compound & space group & theory & result \\
\hline
Ca$_{2}$CrHfO$_{6}$ (calcium chromium hafnium oxide) & No. 14 & r2SCAN+U & calculated logarithmic volume derivative of the minimum direct bandgap -0.15 eV; logarithmic volume derivative of the magnetic moment 0.44; bulk modulus 183 GPa \\
intermetallic MgNbIrZn & No. 216 & r2SCAN & E$_{coh}$ (SOC) 4.38 eV atom⁻¹ \\
InCrVCl$_{6}$ (indium chromium vanadium chloride) & No. 149 & HSE06 & calculated energy band gap 1.5 eV \\
C28H20Cl6FeN4 & P-1 & r2SCAN+rVV10 & pressure coefficient of the band gap dE_g/dP -24.7 meV/GPa; calculated ∂E$_{g}$/∂(ln V) 0.30 eV; calculated logarithmic volume derivative of the minimum direct bandgap 0.23 eV; bulk modulus 12.3 GPa \\